{"compound": "amorphous In-Zn mixed oxide with a molar In-to-Zn ratio of 1:5", "system": "random atom, defect-free", "method": "LAK ΔSCF on r²SCAN geometries", "remark": "not checked against measurements; a learned potential made the glass", "O 1s ⟨ΔE_b⟩ over 48 sites (zero at the mean O binding energy of the film without defects) [eV]": -0.09, "O 1s BE shift vs. the defect-free film's O mean (lowest of 48 sites) [eV]": -0.68, "shift in O 1s core-electron binding energy (ΔCEBE) from the O average of the film without defects, maximum of 48 sites [eV]": 0.66, "1σ scatter in ΔE_B(O 1s) over 48 sites [eV]": 0.30, "O 1s core-level binding energy shift relative to the O average in the defect-free film, averaged over the 6 sites bonded to 2 In and 2 Zn [eV]": -0.19, "O 1s core-level binding energy shift relative to the O average in the defect-free film, averaged over the 4 sites bonded to 1 In and 2 Zn [eV]": -0.40}